Simulation summary

| formula | symmetry | case | theory | remark | electron band mass [m_e] | observed |
|---|---|---|---|---|---|---|
| As3Ga4P | No. 25 | - | LDA | - | 0.04 | GaP0.25As0.75 (alloy, F-43m): electron mass 0.15 m_e (5.7e+18 carriers per cm³, 300 K, n-type, reflectivity and Faraday rotation) |
| ZrSi7C8 | P3m1 | - | GFN1-xTB (tight binding) | - | 4.36 | - |
| Ga4SSe3 | No. 156 | +2% equibiaxial strain in (0001) | PBE+D3(BJ) | - | 0.11 | - |
| MoS7SeW3 | No. 156 | - | PBE+D3(BJ) | - | 0.59 | - |
| HfO6Sr2Ti | No. 87 | - | PBEsol | doubtful | 0.76 | - |
| CdZnSSe | Cm | - | rSCAN | - | 0.13 | - |
| Ge2HfO8Zr | No. 25 | - | PBEsol | - | 0.44 | - |
| HfO6Sr2Zr | No. 25 | - | PBEsol | - | 0.57 | - |